Calculated properties

formula  case  functional  remark  ΔE vs. wurtzite (B4) [meV per formula unit]
layered hexagonal (held flat) ZnO with Mg on 25% of the cation sites, with the dopants confined to every second basal plane  stress-free, Zn36Mg12O48 cell  r2SCAN  not checked against measurements  70.3
B1-phase Ga₀.₇₅Sc₀.₂₅N with Lu occupying 12.5% of cation sites  stress-free, one quasi-random Ga30Sc12Lu6N48 cell  LDA  the same calculation in r2SCAN+rVV10 missed its lab check  301.1
Ti/C co-doped Al₀.₆₇Sc₀.₃₃N (4.17% Ti on metal sites, 4.17% C on anion sites) constrained to the flat-layered hexagonal geometry  stress-free, one quasi-random Al30Sc16Ti2C2N46 cell  r2SCAN  not checked against measurements  78.5
magnesium and silicon co-doped zinc blende GaN, 8.33 at.% Mg and 8.33 at.% Si on the cation sublattice  stress-free, one quasi-random Ga40Mg4Si4N48 cell  LDA  not checked against measurements  -10.2